| Formula | System | Method | Remark | Result |
|---|---|---|---|---|
| H substituting for O in a stack of amorphous SiO₂ sandwiched between Mo(110) electrodes, with 1.8 nm⁻² of excess O | interface #1, 1.1 Å from the electrode's outermost atomic layer, first shell of 2 Mo and 1 Si, 8.9×10¹³/cm² | HSE06 | one site in one model; the defect moves or rebonds away from this site | number of electrons the electrode gains from the defect, from Bader analysis -0.02; Bader partial charge of H -0.46 e |
| interstitial H in a stack of amorphous Al2O3 between Mo(110) electrodes with 6.2 more O per nm² | 5.0 Å from the electrode's outer plane at interface 1, in the amorphous Al2O3, 8.9×10¹³ per cm² | r2SCAN | one site in one model | number of electrons the electrode gains from the defect, from Bader analysis 0.30; Bader partial charge of H 0.61 e; closest-neighbor bond length of the H atom, to O 0.970 Å |
| C-for-O substitution in a monoclinic HfO₂(001) stack with TaN(001) electrodes on both sides | interface #1, 2.2 Å from the electrode's outermost atomic layer, first shell of 2 Hf and 1 Ta, 7.5×10¹³/cm² | HSE06 | one site in one model; unstable Bader basins | number of electrons the electrode gains from the defect, from Bader analysis -0.65; Bader partial charge of C -1.92 e |
| N_i in the W(110)/a-HfO₂/W(110) stack with 6.2 excess O per nm² | at interface 1, 1.3 Å away from the last atomic plane of the electrode, 8.8×10¹³ cm⁻² | PBEsol | one site in one model | number of electrons the electrode gains from the defect, from Bader analysis -1.24; Bader partial charge of N -1.55 e |
| O_i in an W(110)/a-Al₂O₃/W(110) stack | at interface 2, 1.5 Å away from the last atomic plane of the electrode, 8.8×10¹³ cm⁻² | PBEsol | one site in one model | number of electrons the electrode gains from the defect, from Bader analysis -1.06; Bader partial charge of O -1.32 e |
| oxygen vacancy in a TiN(001)/a-Ta₂O₅/TiN(001) electrode stack | in a-Ta₂O₅, 3.9 Å from the outermost atomic plane of the electrode at interface 1, coordinated by 2 Ta, 8.6×10¹³ cm⁻² | r2SCAN | one site in one model | number of electrons the electrode gains from the defect, from Bader analysis 0.02; closest Ta-Ta approach across the vacancy 3.09 Å |
| O site occupied by F in a stack of amorphous HfO₂ between two TiN(001) contacts | interface #1, 2.0 Å from the electrode's outermost atomic layer, first shell of 2 Hf and 1 Ti, 8.6×10¹³/cm² | PBEsol | one site in one model | number of electrons the electrode gains from the defect, from Bader analysis 0.43; Bader partial charge of F -0.78 e |
| O site occupied by F in a stack of amorphous HfO₂ between two Ti₃AlC(001) contacts | interface #1, 1.8 Å from the electrode's outermost atomic layer, first shell of 1 Al and 2 Hf, 7.2×10¹³/cm² | LAK | one site in one model | number of electrons the electrode gains from the defect, from Bader analysis 0.28; Bader partial charge of F -0.93 e |
| V_O in an Mo(110)/m-HfO₂(010)/Mo(110) stack | interface 1, m-HfO₂ side, 4.0 Å from the electrode's surface plane, site bonded to 4 Hf, 9.4×10¹³ /cm² | HSE06 | one site in one model | number of electrons the electrode gains from the defect, from Bader analysis -0.02; closest Hf-Hf approach across the vacancy 3.29 Å |
| H interstitial in an amorphous ZrO₂ stack sandwiched between TiN(001) electrodes, with 5.2 more O atoms per nm² | at interface 1, 2.0 Å away from the last atomic plane of the electrode, 8.6×10¹³ cm⁻² | HSE06 | one site in one model | number of electrons the electrode gains from the defect, from Bader analysis 0.35; Bader partial charge of H 0.60 e |
| N on O's site in a stack of amorphous HfO2 and amorphous SiO2 between TiN(001) electrodes with 1.7 more O per nm² | 10.5 Å from the electrode's outer plane at interface 1 (with the amorphous HfO2) and 1.7 Å from the boundary between the oxides, in the amorphous HfO2, at a site bonded to 3 Hf, 8.6×10¹³ per cm² | LAK | one site in one model | number of electrons the electrode gains from the defect, from Bader analysis -0.52; Bader partial charge of N -1.78 e |
| V_O defect in a stack of a-SiO₂ sandwiched between TaN(001) electrodes, with added O at an areal density of 4.0 nm⁻² | in a-SiO₂, 3.9 Å from the outermost atomic plane of the electrode at interface 1, coordinated by 2 Si, 8.0×10¹³ cm⁻² | r2SCAN | one site in one model | number of electrons the electrode gains from the defect, from Bader analysis -0.01; closest Si-Si approach across the vacancy 2.41 Å |
| Ti in place of Si in the a-SiO₂ stack between Ru(0001) electrodes, with an added 1.1 O/nm² | distance 2.6 Å to the electrode's outermost atomic plane, interface 1, bonds to 4 O, 10.5×10¹³ cm⁻² | HSE06 | one site in one model; run without spin | number of electrons the electrode gains from the defect, from Bader analysis 0.01; Bader partial charge of Ti 2.31 e |
| H at the position of one O atom in amorphous HfO₂ between Pt(111) electrodes | interface #1, 1.9 Å from the electrode's outermost atomic layer, first shell of 2 Hf and 1 Pt, 9.9×10¹³/cm² | r2SCAN | one site in one model; the defect moves or rebonds away from this site | number of electrons the electrode gains from the defect, from Bader analysis 1.40; closest-neighbor bond length of the H atom, to O 0.990 Å; Bader partial charge of H 0.54 e |
| interstitial C in a stack of orthorhombic Hf0.5Zr0.5O2 between TiN(111) electrodes with 5.6 more O per nm² | at interface 1, 1.4 Å away from the last atomic plane of the electrode, 6.3×10¹³ cm⁻² | HSE06 | one site in one model; the defect moves or rebonds away from this site; run without spin | number of electrons the electrode gains from the defect, from Bader analysis -0.68; Bader partial charge of C -2.04 e |
| interstitial F in a stack of amorphous Al2O3 between Ru(0001) electrodes | 2.2 Å from the electrode's outer plane at interface 1, 10.5×10¹³ per cm² | HSE06 | one site in one model; run without spin | number of electrons the electrode gains from the defect, from Bader analysis -0.62; Bader partial charge of F -0.87 e |
| Ru on Hf's site in a stack of amorphous HfO2 between Ru(0001) electrodes | interface #1, 2.1 Å from the electrode's outermost atomic layer, first shell of 5 O and 3 Ru, 10.5×10¹³/cm² | r2SCAN | one site in one model; includes another atom's leaving its site | number of electrons the electrode gains from the defect, from Bader analysis -1.14; closest-neighbor bond length of the Ru atom, to O 2 Å; Bader partial charge of Ru 0.73 e |